DFT-HSE06 predicts that a Pd dopant on an Au site (5-fold site) in tetragonal In4Au3La (space group P4/mmm, tetragonal) (1 in 12) has an average DOS within approximately ±0.4 eV of the Fermi level of 0.369 states/eV per atom.

rev-vdW-DF2 predicts that a neutral vacancy on the Ga sublattice (10-fold site) in triclinic Ga11PdCa (space group P-1, triclinic) (26-atom cell) has an average DOS within approximately ±0.4 eV of the Fermi level of 0.355 states/eV per atom.

DFT-HSE06 predicts that orthorhombic GaAl11Pt16Ca8Si4 (space group Imm2, orthorhombic) has an average DOS within approximately ±0.4 eV of the Fermi level of 0.377 states/eV per atom.

DFT-PBEsol gives tetragonal Ni4YAs2 (space group P4_2/mnm, tetragonal) an average DOS within approximately ±0.4 eV of the Fermi level of 0.739 states/eV per atom.

DFT-PBEsol gives a Ru dopant on a Rh site in monoclinic RhCaGe2 (space group C2/m, monoclinic) (1 in 8) an average DOS within approximately ±0.4 eV of the Fermi level of 0.514 states/eV per atom.

LAK predicts that tetragonal AlCo2SiGe2 (space group P-4m2, tetragonal) has an average DOS within approximately ±0.4 eV of the Fermi level of 0.531 states/eV per atom.

MGGAC gives hexagonal Sn4Rh6La (space group P-6m2, hexagonal) an average DOS within approximately ±0.4 eV of the Fermi level of 0.461 states/eV per atom.

DFT-HSE06 gives a neutral vacancy on the In sublattice in trigonal In3AgRh2Y3 (space group P31m, trigonal) (27-atom cell) an average DOS within approximately ±0.4 eV of the Fermi level of 0.476 states/eV per atom.

DFT-PBEsol gives a Mg dopant on an Al site in 211 MAX phase AlTa2C (1 in 8) an average DOS within approximately ±0.4 eV of the Fermi level of 0.315 states/eV per atom.

DFT-PBEsol predicts that a Si dopant on a Rh site in hexagonal Rh3W (space group P6_3/mmc, hexagonal) (1 in 18) has an average DOS within approximately ±0.4 eV of the Fermi level of 0.707 states/eV per atom.

DFT-r2SCAN gives tetragonal AlZnPdRh (space group P4mm, tetragonal) an average DOS within approximately ±0.4 eV of the Fermi level of 0.297 states/eV per atom.

DFT-PBEsol gives a Ni dopant on a Zn site (next to 4 Al and 8 Zn) in tetragonal AlZn3 (space group P4/mmm, tetragonal) (1 in 24) an average DOS within approximately ±0.4 eV of the Fermi level of 0.284 states/eV per atom.

DFT-PBEsol gives Cd substituting for Zn in Ag2ZnF5 (space group Cc) (1 in 4) (remark: doubtful: the average over energy may be far from the value at the Fermi level itself, and can even change the other way) an average DOS within approximately ±0.4 eV of the Fermi level of 0.444 states/eV per atom.

r²SCAN+rVV10 predicts that a neutral vacancy on the In sublattice in trigonal In3NiPt2La3 (space group P31m, trigonal) (27-atom cell) (remark: doubtful: the average over energy may be far from the value at the Fermi level itself, and can even change the other way) has an average DOS within approximately ±0.4 eV of the Fermi level of 0.651 states/eV per atom.

DFT (LDA) predicts that Y3Ag2Si4 (space group C2/m) has an average DOS within approximately ±0.4 eV of the Fermi level of 0.384 states/eV per atom.

GFN1-xTB (tight binding) gives a Sb dopant on a Mo site in trigonal MoTiW2S8 (space group P3m1, trigonal) (1 in 4) (remark: doubtful: it relaxed to a cell whose proportions differ from the given one's by over 8%) an average DOS within approximately ±0.4 eV of the Fermi level of 0.371 states/eV per atom.

DFT-r2SCAN gives a neutral vacancy on the Ti sublattice (site 2 of 2) in orthorhombic Ti2NbHfO8 (space group Pmm2, orthorhombic) (24-atom cell) an average DOS within approximately ±0.4 eV of the Fermi level of 0.000 states/eV per atom.

BLYP predicts that a neutral vacancy on the Al sublattice (site 2 of 2) in triclinic Al3Ba2 (space group P-1, triclinic) (30-atom cell) has an average DOS within approximately ±0.4 eV of the Fermi level of 0.627 states/eV per atom.

DFT-r2SCAN gives a neutral vacancy on the Ga sublattice in rhombohedral Bi2AlGa (space group R3m, rhombohedral) (28-atom cell) an average DOS within approximately ±0.4 eV of the Fermi level of 0.310 states/eV per atom.

vdW-DF3-opt2 gives a neutral Se antisite on the Sn site (site 3 of 3) in trigonal Sn3TaS7Se (space group P3m1, trigonal) (36-atom cell) an average DOS within approximately ±0.4 eV of the Fermi level of 0.213 states/eV per atom.

DFT-r2SCAN predicts that a neutral vacancy on the Co sublattice (site 1 of 3) in tetragonal Co5Fe11 (space group P4/mmm, tetragonal) (32-atom cell) has an average DOS within approximately ±0.4 eV of the Fermi level of 0.421 states/eV per atom, a spin polarization ratio near the Fermi energy of -38.48 %, a net spin magnetisation per cell of 75.94 μB and a highest spin moment of any atom of 2.994 μB.

DFT-r2SCAN gives a Ta dopant on a Nb site (site 1 of 2) in rhombohedral Nb3CN2 (space group R32, rhombohedral) (1 in 24) an average DOS within approximately ±0.4 eV of the Fermi level of 0.351 states/eV per atom.

DFT-r2SCAN predicts that tetragonal Ti2LaSrO6 (space group I-42m, tetragonal) has an average DOS within approximately ±0.4 eV of the Fermi level of 0.293 states/eV per atom.

HSE12s predicts that a neutral vacancy on the C sublattice (site 3 of 3) in trigonal NbTa2C3 (space group P-3m1, trigonal) (48-atom cell) has an average DOS within approximately ±0.4 eV of the Fermi level of 0.286 states/eV per atom.